Calculated properties

PBEsol ΔSCF on r²SCAN+rVV10 geometries run on bare Si(100) slab with p(2×2) dimer buckling, surface Si atom (bonded to 2 Si, and to Cl and Nb of the adsorbate; 0.2 Å above the adsorbate-free surface's top heavy atom) beside reacted NbCl5 (split into Cl2Nb (on Si) and 3 × Cl (on Si)), adsorbed at an areal density of 0.85/nm² (remark: its lab check passed, but had no case like this; other products may be lower) finished: core-level Si 2p3/2 binding energy (from the vacuum level of the adsorbate-free surface, calibrated to one measured line) = 104.89 eV, core-level Si 2p3/2 binding-energy shift (relative to the substrate's own line) = 0.55 eV
r²SCAN ΔSCF on r²SCAN+rVV10 geometries run on dehydrated amorphous SiO2 surface exposing strained silicon atoms and bearing 1.4 free OH groups per square nanometer, surface Si atom (bonded to 3 O, and to C of the adsorbate; 1.4 Å below the adsorbate-free surface's top heavy atom) beside reacted GaEt3 (split into C4H10Ga (on O) and C2H5 (on Si)), adsorbed at an areal density of 0.69/nm² (remark: its lab check passed, but had no case like this; one small patch, and a learned potential made the glass; the surface is metastable, as it has a lower form; other products may be lower) finished: core-level Si 2p3/2 binding energy (from the vacuum level of the adsorbate-free surface, calibrated to one measured line) = 108.17 eV, core-level Si 2p3/2 binding-energy shift (relative to the substrate's own line) = -0.64 eV, initial-state part of the Si 2p3/2 shift (relative to the substrate's own line) = -0.51 eV, final-state (screening) part of the Si 2p3/2 shift (relative to the substrate's own line) = -0.13 eV